| Crystal | Case | Functional | Remark | Result |
|---|---|---|---|---|
| amorphous InGaZnO4 surface carrying 6.9 × 10¹⁴ OH/cm² | band of the rock of CH3 bonded to Si (mixed with the antisymmetric Si-C stretch of CH3 bonded to Si; the 3rd highest in wavenumber of 3 such; one mode per cell) at the reacting site before the step O-H* + O-SiMe2(NMe2)* → (O)2SiMe2* + HNMe2 (earlier: SiMe2(NMe2)2 binds at O-H and loses NMe2 as HNMe2), 1.2 nm² cell | PBEsol | not checked against measurements; one small patch, and a learned potential made the glass | per-cell infrared absorption intensity for light polarized normal to the surface 1.6 km/mol |
| low-cristobalite SiO2(101) (single-silanol coverage: 4.9 nm⁻²) | band of the bend of OH bonded to Ru and Si (one mode per cell) at the reacting site before the step O-Ru(C5H5)* + HCOOH → O-Ru(O2CH)* + CpH (earlier: RuCp2 binds at O-H and loses Cp as CpH), 1.6 nm² cell | PBEsol | not checked against measurements; rough, from few k-points | per-cell infrared absorption intensity summed over x and y in the surface plane 340 km/mol |
| Si0.5Ge0.5(100) bearing OH at the Si end and H at the Ge end of each dimer, zigzagging along the dimer row | band of the bend of GeH bonded to three Si (2 modes per cell) at the reacting site after the step O-H* + SiMe3(NMe2) → O-SiMe3* + HNMe2, 1.2 nm² cell | rev-vdW-DF2 | not checked against measurements; one random arrangement of the alloy; the product may have lower forms | per-cell infrared absorption intensity for light polarized normal to the surface 0.9 km/mol |
| clean (2 × 1) Si(001) surface | band of the Si-H stretch of SiH2 bonded to Ge and Si (one mode per cell) at the reacting site after the step Si2H6(g) → Si2H5* + H* (at the two atoms of one dimer (bare Si and bare Ge)), 2.4 nm² cell | rev-vdW-DF2 | not checked against measurements; the product may have lower forms | per-cell infrared absorption intensity for light polarized normal to the surface 5.4 km/mol |
| bare rhodium (111) substrate | band of the umbrella of CH3 bonded to Al and Rh (one mode per cell) at the reacting site after the step AlMe3 → AlMe2* + Me*, 1.0 nm² cell | PBEsol | not checked against measurements; the product may have lower forms | per-cell infrared absorption intensity for light polarized normal to the surface 0.6 km/mol |
| bare Ru(0001) | band of the skeletal bend at Si bonded to three C and three Ru (mixed with the symmetric Ru-Si stretch of Si bonded to three C and three Ru; Ru-C stretch of CH3 bonded to Ru and Si; one mode per cell) at the reacting site before the step SiMe3* → SiMe2* + Me* (earlier: SiMe3(NMe2) dissociates at its bond to NMe2), 1.0 nm² cell | rev-vdW-DF2 | not checked against measurements | per-cell infrared absorption intensity for light polarized normal to the surface 4.5 km/mol |
| β-Si3N4(0001) covered with NH2 (6.0 nm⁻²) and NH (6.0 nm⁻²) | band of the antisymmetric N-C stretch of CH3 bonded to N (one mode per cell) at the reacting site after the step N-H* + Mo(NtBu)2(NMe2)2 → N-Mo(NtBu)2(NMe2)* + HNMe2, 1.5 nm² cell | r2SCAN+rVV10 | not checked against measurements; the product may have lower forms | per-cell infrared absorption intensity for light polarized normal to the surface 0.3 km/mol |
| hydroxylated h-La2O3(0001) slab carrying 10.0 OH groups per nm² | band of the bend of OH bonded to two La and Mo (mixed with the Mo-O stretch of O bonded to La and Mo; the higher in wavenumber of 2 such; one mode per cell) at the reacting site after the step O-H* + MoO2Cl2 → O-MoO2Cl* + HCl, 1.2 nm² cell | rev-vdW-DF2 | not checked against measurements; one of several forms of this termination; the product may have lower forms | per-cell infrared absorption intensity for light polarized normal to the surface 7.7 km/mol |
| bare iridium (111) substrate | band of the skeletal bend at CH bonded to two C, Ir and Pt (mixed with the skeletal bend at CH bonded to two C and Pt; the lower in wavenumber of 2 such; one mode per cell) at the reacting site after the step Pt(MeCp)Me3 → C9H15Pt* + H* (Pt(MeCp)Me3 dissociates at a C-H bond of the ring's methyl), 1.0 nm² cell | PBEsol | not checked against measurements; the product may have lower forms | per-cell infrared absorption intensity for light polarized normal to the surface 0.0 km/mol |
| hydroxyl-covered (0001) face of alpha-Al2O3 with 15.3 bridged OH groups/nm² | band of the bend of OH bonded to two Al (the 3rd highest in wavenumber of 3 such; one mode per cell) at the reacting site before the step O-H* + SiPh(OMe)3 → O-SiPh(OMe)2* + MeOH, 1.4 nm² cell | PBEsol | not checked against measurements; less sure, as it couples to atoms that were held; rough, from few k-points | per-cell infrared absorption intensity summed over x and y in the surface plane 630 km/mol |
| zinc-blende ZnS(110) with 1 ML of H2S (one per surface Zn), one-third dissociated into SH and H | band of the S-H stretch of weakly hydrogen-bonded SH2 bonded to Zn (one mode per cell) at the reacting site after the step S-H* + HfCl4 → S-HfCl3* + HCl, 1.2 nm² cell | PBEsol | not checked against measurements; the product may have lower forms; rough, from few k-points | per-cell infrared absorption intensity summed over x and y in the surface plane 2500 km/mol |
| hydroxylated monoclinic ZrO2(-111), with 4.5 bridging OH per nm² | band of the Hf-Cl stretch of Cl bonded to Hf (one mode per cell) at the reacting site before the step O-H* + O-HfCl3* → (O)2HfCl2* + HCl (earlier: HfCl4 binds at O-H and loses Cl as HCl), 1.3 nm² cell | r2SCAN+rVV10 | not checked against measurements; less sure, as it couples to atoms that were held | per-cell infrared absorption intensity for light polarized normal to the surface 12 km/mol |
| clean (2 × 1) Ge(001) surface | band of the symmetric Si-Cl stretch of Cl bonded to Si (one mode per cell) at the reacting site after the step SiH2Cl2(g) → SiHCl2* + H* (at the two atoms of one dimer (bare Ge and bare Ge)), 2.6 nm² cell | rev-vdW-DF2 | not checked against measurements; the product may have lower forms | per-cell infrared absorption intensity for light polarized normal to the surface 37 km/mol |
| bare Mo(110) | band of the C-H stretch of CH3 bonded to Mo and Si (the higher in wavenumber of 2 such; 2 modes per cell) at the reacting site after the step SiMe3(NMe2) → SiMe3* + NMe2*, 1.1 nm² cell | PBEsol | not checked against measurements; the product may have lower forms | per-cell infrared absorption intensity for light polarized normal to the surface 5.0 km/mol |
| hydroxyl-terminated monoclinic HfO2(-111) with 2.3 terminal and 2.3 bridged OH per nm² | band of the bend of OH bonded to two Hf (the lower in wavenumber of 2 such; 2 modes per cell) at the reacting site after the step O-H* + MoOCl4 → O-MoOCl3* + HCl, 1.3 nm² cell | PBEsol | not checked against measurements; other bonds also changed, which the equation doesn't show; the product may have lower forms; less sure, as it couples to atoms that were held; rough, from few k-points | per-cell infrared absorption intensity summed over x and y in the surface plane 580 km/mol |